Computed values

| formula | system | functional | remark | Ir-Ir bond length (min) [Å] | longest Ir-Ir bond distance [Å] | Ir–Si bond length to the adsorbate [Å] |
|---|---|---|---|---|---|---|
| Ir(111), with a quarter layer of O in fcc hollows (2×2) | surface Ir atom (bonded to 9 Ir, and to Si of the adsorbate; 1.2 Å below the adsorbate-free surface's top heavy atom) beside reacted SiH3(NEt2) (split into C4H11NSi (on Ir and O), OH (with O from the slab, with no bond to the surface) and H (on Ir)), coverage 0.98 per nm² | r²SCAN+rVV10 | other products may be lower | 2.66 | 2.75 | 2.32 |